Computed values

| Crystal | Symmetry | Method | Result |
|---|---|---|---|
| BaLa2Co3O9 | P-1 | r2SCAN+U | Ba 5p orbital occupancy per atom 5.9; occupied Ba 5p band center relative to the valence band maximum -10.36 eV; La 5d orbital occupancy per atom 1.1; occupied La 5d band center relative to the valence band maximum -2.88 eV; La 4f orbital occupancy per atom 0.2; occupied La 4f band center relative to the valence band maximum -1.99 eV |
| Ba2SrWO6 | I4/m | DFT-r2SCAN | first-neighbor distance r(W–O) 1.93 Å; first-neighbor distance r(Sr–O) 2.42 Å; first-neighbor distance r(Ba–O) 2.76 Å |
| BiNi2Te3 | C2/m | r2SCAN+rVV10 | width of the hyperbolic region 0.00 eV; mean imaginary part of the interband dielectric function from 800 to 2500 nm 42 |
| La2Rh5B4 | Fmmm | DFT-r2SCAN | elastic stiffness constant C44 75.5 GPa; elastic stiffness constant C55 95.2 GPa; elastic stiffness constant C66 80.4 GPa |
| Ti2Pt3Al | Cmmm | DFT-r2SCAN | elastic stiffness constant C44 90.2 GPa; elastic stiffness constant C55 96.5 GPa; elastic stiffness constant C66 76.4 GPa |
| Cs4Y3NpTe8 | R-3m | r2SCAN+rVV10 shifted to the HSE06 gap | n(0) 2.44; high-frequency dielectric constant 5.94; n at 589 nm 2.74; birefringence Δn at long wavelengths 0.159; Δn(589 nm) 0.328; direct absorption onset at α = 1 μm⁻¹ 1.89 eV |
| Ra2AmTaO6 | I4/m | DFT-r2SCAN | first-neighbor distance r(Ta–O) 2.00 Å; first-neighbor distance r(Am–O) 2.33 Å; first-neighbor distance r(Ra–O) 3.03 Å |
| C8H14CaCl2N6O4 | P-1 | r2SCAN+rVV10 | energy spacing of the two uppermost valence bands 0.00 eV |
| LiCa2Zn2P3 | P6_3/mmc | DFT-r2SCAN | heat of formation -1.0 eV per atom |
| MgInSn2Se5 | Cmc21 | DFT-HSE06 | calculated electronic band gap 0.0 eV |
| Ba3Au4Sb4 | Immm | r2SCAN+rVV10 | unscreened plasma frequency 3.15 eV; root mean square (RMS) electron velocity on the Fermi surface 6.04 ×10⁵ m/s; electrical resistivity times electron MFP 33.9 ×10⁻¹⁶ Ω m²; lowest free-carrier plasma energy 2.13 eV; max. plasma freq. 3.61 eV; ρ0λ along the best axis 26.3 ×10⁻¹⁶ Ω m² |
| PtTeBr2 | P-1 | r2SCAN+rVV10 | pressure coefficient of the band gap dE_g/dP -276 meV/GPa; calculated volume deformation potential of the band gap aV 5.69 eV; calculated slope of the minimum direct gap vs. ln(V/V0) 1.87 eV; modulus of hydrostatic compression 20.6 GPa |